HSE06 on r2SCAN geometries predicts that an O atom (bonded to 1 In and 3 Zn; 3.72 Å from the defect) at interstitial H (charge +1; as a hydroxyl; nearest metals Zn at 2.3 Å, Ga at 2.4 Å, In at 2.5 Å, In at 2.8 Å and Zn at 3.0 Å) in a-InGaZnO4 obtained at a quenching rate of 3 K ps⁻¹ (remark: such values missed their lab check; a learned potential made the glass; includes a lasting rearrangement of the glass) has a quadrupole coupling C_Q of ¹⁷O of -3.07 MHz.
LAK on r2SCAN geometries gives an O atom (bonded to 2 In and 2 Zn; 2.63 Å from the defect) at an O vacancy (charge 0; the missing O was bonded to 4 In; nearest metals In at 1.7 Å, In at 1.8 Å, In at 2.5 Å, Zn at 2.9 Å and In at 2.9 Å) in amorphous In-Zn oxide (In:Zn = 1:2) (remark: such values missed their lab check; a learned potential made the glass; includes a lasting rearrangement of the glass) a quadrupole coupling C_Q of ¹⁷O of 1.28 MHz.
LAK on r2SCAN geometries predicts that an O atom (bonded to 3 In; 3.83 Å from the defect) at interstitial H (charge -1; as a hydroxyl; nearest metals In at 2.6 Å, Zn at 2.6 Å, In at 2.6 Å, In at 2.6 Å and Zn at 2.7 Å) in amorphous multicomponent oxide with In, Ga and Zn cations in a mole ratio of 2:1:1 (remark: such values missed their lab check; a learned potential made the glass; it may ionize in a larger cell; metals trap two of the electrons, and in HSE06 such forms are almost never as stable as charge +1) has a quadrupole coupling C_Q of ¹⁷O of 3.84 MHz.